Calculated properties

compound & system & theory & remark & thermodynamic charge transition level ε(0/-1) referenced to the Si$_{0.75}$Ge$_{0.25}$ valence band maximum [eV] \\
\hline
near-interface Ge vacancy in SiO$_{2}$/Si$_{0.75}$Ge$_{0.25}$(110) (Si$_{0.75}$Ge$_{0.25}$ pseudomorphic to Si) & Si$_{0.75}$Ge$_{0.25}$ side of interface 1, d = 2.9 Å, NN = 1 Ge + 3 Si & HISS & one site in one model; not converged with the cell's size; the same calculation in HSE06 missed its lab check & 0.69 \\